- cleavage of the Sn–O bond in the tin-oxo resist model cluster Sn(CH₃)(OH)₂-OSn(OH)₂CH₃ by aqueous HF, 3 further explicit waters, etchant at 1 mol/L, a path on which the metal first binds the new group: r2SCAN-D4/SMD//B3LYP-D4 (remark: this method missed its lab check; no saddle was found, so a constrained structure stands in for it; includes the metal's uptake of water; the metal may hold too few waters; forms with a further bridge, which can be much lower, were left out) Gibbs energy of the fourth transition state relative to the separated reactants (Sn-O breaks, 25 °C) -4.5 kJ/mol
- aqueous GeF₃-SnH₃ + OH⁻ reaction (Ge–Sn cleavage, GeSn cluster model), 3 further explicit waters, etchant at 1 mol/L, associative path: ωB97M-V/C-PCM//B3LYP-D4 (remark: this method missed its lab check) Gibbs energy of the fourth transition state relative to the separated reactants (H transfer, 25 °C) 17.6 kJ/mol, Gibbs energy of the product complex relative to the separated reactants (25 °C) -75.7 kJ/mol